α-cristobalite SiO2(101) with 4.9 single silanols per nm², band of the antisymmetric N-C stretch of CH2 bonded to C and N (mixed with the rock of CH3 bonded to C; one mode per cell) at the reacting site after the step O-H* + SiMe3(NEt2) → O-SiMe2(NEt2)* + CH4, 1.6 nm² cell / rev-vdW-DF2 (remark: such values missed their lab check in r2SCAN+rVV10; the product may have lower forms) / ν̃_harm: 1120 cm-1
otherwise H-covered Si(001)-2×1, band of the rock of CH3 bonded to Si (2 modes per cell) at the reacting site after the step SiH3CH3(g) → SiH3* + CH3* (at the two atoms of one dimer (bare Si and bare Ge)), 2.4 nm² cell / PBEsol (remark: the product may have lower forms) / ω_harm (intensity-weighted mean): 745 cm-1
β-Si3N4(0001) with NH2 and NH coverages of 6.0 and 6.0 nm⁻², band of the scissor of NH2 bonded to Si (mixed with the scissor of NH2 bonded to Hf; 3 modes per cell) at the reacting site before the step N-H* + N-Hf(NH2)3* → (N)2Hf(NH2)2* + NH3 (earlier: HfCl4 binds at N-H and loses Cl as HCl, then NH3 replaces the grafted group's Cl with NH2, releasing HCl (three times)), 1.5 nm² cell / PBEsol (remark: such values missed their lab check in r2SCAN+rVV10) / ω_harm (intensity-weighted mean): 1507 cm-1
a-InGaZnO4 surface at a coverage of 6.9 OH/nm², band of the skeletal bend at C bonded to three C and N (mixed with the rock of CH3 bonded to C; the 2nd highest in wavenumber of 3 such; one mode per cell) at the reacting site before the step O-SiH2(NHtBu)* + H2O → O-SiH2(OH)* + tBuNH2 (earlier: SiH2(NHtBu)2 binds at O-H and loses NHtBu as tBuNH2), 1.2 nm² cell / rev-vdW-DF2 (remark: such values missed their lab check in r2SCAN+rVV10; one small patch, and a learned potential made the glass) / ν̃_harm: 390 cm-1